HSE06 ΔSCF on r2SCAN+rVV10 geometries run on pristine (001) facet of m-HfO₂, Si atom (bonded to 4 Cl, and to 2 O of the surface) of intact adsorbed SiCl4, at a coverage of 0.95/nm² (remark: its lab check passed, but had no case like this; the surface is metastable, as it has a lower form; at best metastable, as a reacted form is lower) finished: Si 2p3/2 binding energy (referenced to the vacuum level of the adsorbate-free surface, calibrated to one measured line) = 108.12 eV
r2SCAN+rVV10 run on a-SiO₂ surface at a coverage of 4.1 OH/nm², band of the bend of OH bonded to Si (the 2nd highest in wavenumber of 3 such; one mode per cell) at the reacting site after the step O-H* + SiMe3(NC4H8) → O-SiMe2(NC4H8)* + CH4, 1.5 nm² per periodic cell (remark: not checked against measurements; one small patch, and a learned potential made the glass; the product may have lower forms) finished: IR intensity per cell from the dynamic dipole normal to the surface = 28 km/mol